Within r²SCAN+rVV10+SOC, the Mg_Na defect in NaSrIn3P4 (#215) (1 in every 4 substituted) (remark: doubtful: it includes the strain energy of another functional's geometry) is found to have a substitutional energy of -0.74 eV.

Ca3Ag3AsP2 (#174) was studied in SevenNet-0 (machine-learned potential), where its E_f equals -0.76 eV atom⁻¹.

The Zn_Al defect in Mo6PtAl (#200) (1 in every 4 substituted) was studied in optB86b-vdW, where its electronic DOS in a window of about ±0.4 eV centered on the Fermi energy equals 0.718 states/eV per atom.

InBN2 (#8) was studied in r2SCAN, where its density equals 5.619 g/cm³, its nearest-neighbor distance averaged over all atoms equals 1.650 Å, its lattice constant a equals 12.98 Å, its lattice parameter b equals 2.777 Å, its c-axis length equals 5.312 Å and its lattice parameter β (conventional cell) equals 108.5 deg.

Within LAK, a (11-20)-oriented ordered AlAs0.5P0.5 surface (#156) (11.9 Å slab) is found to have an E_vac − E_CBM of 3.62 eV.

A (110)-oriented surface of SrSi2 (strontium disilicide) (#141) (7.7 Å slab) was studied in LDA, where its nearest-neighbor distance averaged over all atoms equals 2.569 Å, its slab thickness between the outermost nuclei equals 6.230 Å and its shortest interatomic distance equals 2.286 Å.

The W_Nb defect in Ta2NbIr (#225) (1 in every 8 substituted) was studied in r2SCAN, where its lattice constant a equals 6.437 Å, its average bond length at the dopant site (8 nearest neighbors) equals 2.777 Å and its volume change per atom equals -0.110 %.

The (11-20) surface of AuCuSnBi (P3m1) (6.5 Å film) was studied in LDA, where its work function φ equals 4.61 eV.